Formula  Case  Method  Remark  Thermochemical threshold at 0 K [eV]
gas-phase dissociative electron attachment e⁻ + EtCp → C5H4 (SMILES [C]1C=CC=C1) + C2H5⁻  parent molecule: ethylcyclopentadienyl radical  ωB97M-V//ωB97X-D3(BJ)  not checked against measurements  4.70
gas-phase electron-impact dissociative ionization AuCl(N2) + e⁻ → N2⁺ + AuCl + 2e⁻  -  CCSD(T)//ωB97X-D3(BJ)  not checked against measurements  16.73